First-principles data

* O vacancy near the interface of SiO₂ on the polar faces of 4H-SiC, 0.4 Å into the amorphous SiO2 from interface 2, the C face, (000-1), of 4H-SiC against SiO2, total charge +1, reaction: among the atoms of Si-H-C, a step that breaks C-H and forms C-Si and O-H: DFT-r2SCAN (remark: one path at one site in one model; a more direct path may be much lower; more than one step, with one saddle converged; the products have a lower arrangement; only H's modes are counted; not checked against measurements) vibrational zero-point term in the forward activation barrier for ¹H -0.134 eV, ZPE correction to the forward barrier (D) -0.095 eV, zero-point shift of the backward barrier, protium -0.157 eV, zero-point correction to the reverse barrier with deuterium -0.111 eV, ΔE_ZPE (reaction, H) 0.023 eV, difference in zero-point energy between products and reactants, with deuterium 0.016 eV
* O-vacancy defect near the interface of an amorphous SiO₂ film on amorphous InGaZnO₄ (model #2), 1.8 Å into the amorphous SiO2 from interface 1, total charge 0, reaction: Si-Si + HF → Si-F + H-Si: DFT-r2SCAN (remark: one path at one site in one model; may include a change elsewhere in the stack; the reactants have a lower arrangement; only H's modes are counted, with one too many at the saddle; not checked against measurements) vibrational zero-point term in the forward activation barrier for ¹H -0.088 eV, ZPE correction to the forward barrier (D) -0.062 eV, zero-point shift of the backward barrier, protium -0.050 eV, zero-point correction to the reverse barrier with deuterium -0.035 eV, ΔE_ZPE (reaction, H) -0.038 eV, difference in zero-point energy between products and reactants, with deuterium -0.027 eV